DFT results

Compound	System	Method	Remark	Fermi-level-referenced Mg 2p binding energy (calibrated with one measured line) [eV]
orthorhombic Hf0.5Zr0.5O2 between TiN(111) electrodes with 5.6 more O per nm²	added Mg atom (bonded to 5 O at 2.01 to 2.20 Å; 3.0 Å into the orthorhombic Hf0.5Zr0.5O2 from the electrode's outer plane that the polarization points towards) at Mg on Hf's site (3.0 Å into the orthorhombic Hf0.5Zr0.5O2 from the electrode's outer plane that the polarization points towards) in a stack	LAK ΔSCF on r2SCAN geometries	atoms' shifts narrowly missed their lab check; one small model of the interface; the oxide has a head-to-head domain wall; the oxide's binding energies are probably too high	51.95